r2SCAN with half a core hole predicts that an O atom (neighbours Zn at 2.02 Å (which has 5 O), In at 2.14 Å (6 O), In at 2.24 Å (5 O), In at 2.29 Å (5 O)) in non-crystalline In-Zn oxide of metal composition In:Zn = 5:1 (quenched structure 4, no defects, broadening of 1 eV, energy axis shifted so the ZnO peak matches experiment) (remark: not checked against measurements; a learned potential made the glass) has a X-ray absorption cross-section σ at O K-edge peak 1 of 3 of 1.32 Mb, an absolute height of the 2nd of 3 peaks in the oxygen K-edge absorption spectrum of 0.77 Mb and an O K-edge NEXAFS cross section at the 3rd of 3 maxima of 0.54 Mb.
PBE0-D3(BJ) gives the gas-phase reaction SiF3(NHMe) → SiHF3 + HN=CH2 (remark: not checked against measurements) a ΔS‡ (298 K, 1 bar), one step of -10 J/(mol K).
r2SCAN molecular dynamics gives one impact of a neutral 25 eV Xe atom on GaN(0001), with three Cl for every four top Ga atoms (incident along the normal, on a line that passes 1.42 Å from Cl 1.8 Å above the top and 0.16 Å from Ga 0.1 Å below the top, slab at 0 K, depths below the host's highest atom, negative above it) (remark: one trajectory, not a mean) a kinetic energy of the substrate at t = 1.3 fs of 0.00 eV, a kinetic energy of the substrate at t = 11.6 fs of 0.00 eV, a kinetic energy of the substrate at t = 22.3 fs of 0.01 eV, a kinetic energy of the substrate at t = 33.1 fs of 0.27 eV, a kinetic energy of the substrate at t = 46.7 fs of 3.09 eV and a kinetic energy of the substrate at t = 62.3 fs of 5.29 eV.
harmonic transition-state theory on optB88-vdW//rev-vdW-DF2 gives the elementary step HCOOH* → HCOO* + H* on EtCp-covered Rh(111) (1.9 EtCp nm⁻²) (surface cell area 1.57 nm²) (remark: the same calculation in rev-vdW-DF2 missed its lab check on clean surfaces' barriers; any barrier to entering the layer is left out) a log10 of the reactive sticking coefficient at 300 °C, neglecting site blocking by the layer of 0.0.